First-principles data

HSE06 hybrid DFT predicts that the vacancy-O pair (V_Si–Oᵢ) in beta-trisilicon tetranitride (charge +3, spin 1/2, about C1 symmetry, nucleus: N with 1 O at 1.41 Å and 2 Si at 1.72 to 1.74 Å, 2.26 Å from the atom with the most spin) has a principal ¹⁴N hyperfine value (smallest in size) of 4.28 MHz, a principal ¹⁴N hyperfine value (middle in size) of 4.43 MHz, a principal ¹⁴N hyperfine value (largest in size) of 8.01 MHz and a core-polarization part of the isotropic ¹⁴N hyperfine coupling of -0.72 MHz. HSE06 hybrid DFT predicts that Co on Ga's site in wurtzite GaN [P63mc] (charge 0, spin 2, about Cs symmetry, nucleus: N with 1 Co at 1.94 Å and 3 Ga at 1.94 to 1.96 Å, 1.94 Å from the atom with the most spin) has a principal ¹⁴N hyperfine value (smallest in size) of 4.99 MHz, a principal ¹⁴N hyperfine value (middle in size) of 5.52 MHz, a principal ¹⁴N hyperfine value (largest in size) of 10.0 MHz and a core-polarization part of the isotropic ¹⁴N hyperfine coupling of -2.40 MHz. HSE06 hybrid DFT predicts that the O-H pair (O_N–Hᵢ) in sinoite (disilicon dinitride oxide) (charge +1, spin 1/2, about C1 symmetry, nucleus: N with 3 Si at 1.72 to 1.73 Å, 2.52 Å from the atom with the most spin) (remark: this charge is never the stable one) has a principal ¹⁴N hyperfine value (smallest in size) of 4.34 MHz, a principal ¹⁴N hyperfine value (middle in size) of 4.35 MHz, a principal ¹⁴N hyperfine value (largest in size) of 10.5 MHz and a core-polarization part of the isotropic ¹⁴N hyperfine coupling of -1.76 MHz. HSE06 hybrid DFT gives a C-on-Al substitution (CAl) in wurtzite aluminium nitride [P6₃mc] (charge +2, spin 1/2, about Cs symmetry, nucleus: N with 3 Al at 1.88 to 1.90 Å, with the most spin) a principal ¹⁴N hyperfine value (smallest in size) of -13.1 MHz, a principal ¹⁴N hyperfine value (middle in size) of -13.3 MHz, a principal ¹⁴N hyperfine value (largest in size) of 99.6 MHz and a core-polarization part of the isotropic ¹⁴N hyperfine coupling of -37.2 MHz. HSE06 hybrid DFT gives a N-on-O substitution (NO) in bixbyite indium sesquioxide (charge 0, spin 1/2, about C1 symmetry, nucleus: N with 4 In at 2.13 to 2.48 Å, part of the defect and with the most spin) a principal ¹⁴N hyperfine value (smallest in size) of -13.1 MHz, a principal ¹⁴N hyperfine value (middle in size) of -13.4 MHz, a principal ¹⁴N hyperfine value (largest in size) of 96.1 MHz and a core-polarization part of the isotropic ¹⁴N hyperfine coupling of -37.9 MHz. HSE06 hybrid DFT gives the H-H pair (Hᵢ–Hᵢ) in h-boron nitride [P6₃/mmc] (at the measured lattice, charge +1, spin 1/2, about Cs symmetry, nucleus: N with 1 H at 1.03 Å and 3 B at 1.52 to 1.56 Å, 2.28 Å from the atom with the most spin) (remark: this charge is never the stable one) a principal ¹⁴N hyperfine value (smallest in size) of 15.8 MHz, a principal ¹⁴N hyperfine value (middle in size) of 15.9 MHz, a principal ¹⁴N hyperfine value (largest in size) of 20.5 MHz and a core-polarization part of the isotropic ¹⁴N hyperfine coupling of -0.95 MHz. HSE06 hybrid DFT predicts that the N-Cu pair (N_O–Cuᵢ) in quartz (silicon dioxide) [P3₂21] (charge +2, spin 1, about C1 symmetry, nucleus: N with 2 Si at 1.76 to 1.77 Å and 1 Cu at 1.85 Å, part of the defect and with the most spin) has a principal ¹⁴N hyperfine value (smallest in size) of -1.06 MHz, a principal ¹⁴N hyperfine value (middle in size) of 8.55 MHz, a principal ¹⁴N hyperfine value (largest in size) of 58.5 MHz and a core-polarization part of the isotropic ¹⁴N hyperfine coupling of -22.1 MHz.